| crystal | case | method | remark | quadrupole coupling C_Q of ¹⁷O [MHz] |
|---|---|---|---|---|
| non-crystalline In–Ga–Zn oxide with [In]:[Ga]:[Zn] = 4:1:1 | O atom (bonded to 2 In, 1 Ga and 1 Zn at 1.92 to 2.28 Å), defect-free quenched configuration #2 | LAK on r²SCAN geometries | such values missed their lab check; a learned potential made the glass | 2.61 |
| amorphous InGaZnO4 | O atom (bonded to 1 Ga and 3 Zn; 2.74 Å from the defect) at an O vacancy holding one H (charge +1; as H on metal; the missing O was bonded to 1 In, 1 Ga and 1 Zn; nearest metals Ga at 1.7 Å, Zn at 2.1 Å, In at 2.3 Å, Zn at 2.8 Å and Zn at 3.0 Å) | LAK on r²SCAN geometries | such values missed their lab check; a learned potential made the glass | -2.62 |